Compound, System, Functional, Remark, Atoms-in-molecules (AIM) charge of the reacting Ru atom at the transition state [e], Atoms-in-molecules (AIM) charge of the reacting N atom at the transition state [e], Atoms-in-molecules (AIM) charge of the reacting Hf atom at the transition state [e], Atoms-in-molecules (AIM) charge of the reacting I atom at the transition state [e]
clean ruthenium (0001) surface, "reaction [C5H14NSi]* + HfI4 → I* + [C5H14NSi]HfI3* at a full inhibitor layer of (dimethylamino)trimethylsilane (bound by SiMe3(NMe2) → SiC5H14N* + ½ H2; 1.9 per nm²), 1.57 nm² cell", r2SCAN+rVV10, an unconfirmed saddle, -0.04, -1.50, 2.00, -0.45